First-principles data

With GGA-PBE, we obtain for LiNbS3 (space group R3c, No. 161) (remark: without LO-TO splitting) a highest zone-center phonon frequency of 437 cm-1.

With GGA-PBEsol, we obtain for WC-type MoN (space group P-6m2) (+2% uniaxial strain along [1-100]) (remark: without LO-TO splitting) a highest zone-center phonon frequency of 503 cm-1.